DFT results

Q: What does WC give for TiNi2Si6 (Immm) (remark: doubtful: it includes the strain energy of another functional's geometry)?
A: The ΔH_f is -0.3 eV atom⁻¹.

Task: estimate the HSE result for ZnIn₂GeAs₄ (I4̄2m).
Answer: calculated E_gap 0.6 eV

Q: What does SCAN give for RuCo₃Al₄ intermetallic (P4/mmm)?
A: The calculated E_gap is 0.0 eV.

Task: estimate the HSE result for UV₂ intermetallic (Fd3̄m).
Answer: density of states within about 0.2 eV of the Fermi energy 1.304 states/eV per atom

Task: estimate the GGA-PBEsol result for yttrium iron boride (YFeB) (P4/nmm) (+3% equibiaxial strain in (001)).
Answer: a 3.631 angstrom, lattice parameter c 7.298 angstrom, mass density 5.369 g/cc, mean nearest-neighbour distance 2.279 angstrom and out-of-plane strain normal to (001) -2.851 %

Task: estimate the GGA-PBEsol result for lanthanum palladium manganese germanide (LaPdMnGe₂) (I4̄m2) (all spins aligned parallel).
Answer: magnetization M 0.7 μ_B/atom

Q: What does HSE give for sodium palladium oxide (Na₂Pd₃O₄) (Immm)?
A: The calculated minimum direct band gap is 2.014 eV.

Q: What does r²SCAN give for Ag3HfRh8 (P3m1)?
A: The cell volume per atom is 16 Å³/atom.

Q: What does BEEF-vdW give for Ag₂CuSiO₄ (I4̄)?
A: The magnetization M is 0.1 μ_B/atom.

Task: estimate the r²SCAN result for MoIr3 (P63/mmc) (-1% biaxial strain in the (0001) plane) (remark: doubtful: the average over energy may be far from the value at the Fermi level itself, and can even change the other way).
Answer: density of states within about 0.2 eV of the Fermi energy 0.565 states/eV per atom

Q: What does HSE give for CdZn₄S₂Te₃ (Cm)?
A: The calculated minimum direct band gap is 1.869 eV.

Task: estimate the PET-OMAD-S (machine-learned potential) result for Ga3B3As4Bi2 (P3m1).
Answer: ΔH_f 0.2 eV atom⁻¹

Task: estimate the GGA-PBEsol result for Zn₂Si₂As₃Sb (C2) (remark: without LO-TO splitting).
Answer: highest-frequency Γ mode without LO–TO splitting 379 cm⁻¹

Q: What does GLLB-SC give for chalcopyrite copper gallium sulfide (I4̄2d) (-1% strain applied along the [110] axis)?
A: The calculated minimum direct band gap is 2.243 eV.
Experiment gives unstrained CuGaS2 (chalcopyrite, I-42d) a band gap of 2.53 eV (298 K, direct).

Task: estimate the r²SCAN result for barium yttrium silver telluride (BaYAgTe₃) (Cmcm).
Answer: Debye temperature from elastic wave velocities 182.4 K

Task: estimate the GGA-PBEsol result for CaLa2Zn6 (P6/mmm) (+0.75% uniaxial strain along [0001]).
Answer: density of states within about 0.2 eV of the Fermi energy 0.799 states/eV per atom